Calculated properties

| crystal | symmetry | system | functional | remark | result |
|---|---|---|---|---|---|
| AlCuMo3Nb3 | R3 | Au_Cu, 1/4 substitution | HSE06 hybrid DFT | - | substitution energy -0.72 eV |
| Sn2AsTe | P-3m1 | Sn_As^{0} (site 1 of 2), 36 atoms/cell | HSE06 hybrid DFT | - | density of states within about 0.4 eV of the Fermi level 0.362 states/eV per atom |
| Pb2Zr3O8 | C2/m | - | r2SCAN meta-GGA | - | elastic Debye temperature 301.6 K |
| (100)-oriented ordered In0.6Al0.4P surface | C2 | 9.0 Å slab | r2SCAN meta-GGA | - | surface energy 1.57 J/m² |
| (010)-oriented Zr5YN6 surface | C2/m | 9.7 Å slab | HSE06 hybrid DFT | doubtful: it includes the strain energy of another functional's geometry | surface energy 3.00 J/m² |
| Zn2Zr4S | C2/m | - | DFT-LDA | - | density of states within about 0.2 eV of the Fermi level 0.923 states/eV per atom |
| CaH2PbO2Br2 | Cm | (010) surface, 7.8 Å film | HSE06 hybrid DFT | - | computed band gap 4.45 eV |
| Ga2Zn3Sr | P6/mmm | - | HSE06 hybrid DFT | - | density of states within about 0.4 eV of the Fermi level 0.272 states/eV per atom |
| Y2PTe | R-3m | Va_P^{0}, 28 atoms/cell | GAM | - | density of states within about 0.4 eV of the Fermi level 0.399 states/eV per atom |
| HfZrN2 | P-6m2 | Ti substituting for Hf, 1 in 9 | r2SCAN meta-GGA | - | density of states within about 0.4 eV of the Fermi level 0.261 states/eV per atom |
| (110)-oriented RhFeTi4 surface | P4/mmm | 4.2 Å slab | r2SCAN meta-GGA | - | work function 4.14 eV |
| Al4MgLi3 | P-4m2 | Al_Li^{0} (next to 8 Al, 2 Li and 2 Mg), 32 atoms/cell | DFT (PBEsol) | doubtful: it relaxed to a cell whose proportions differ from the given one's by over 8% | density of states within about 0.4 eV of the Fermi level 0.358 states/eV per atom |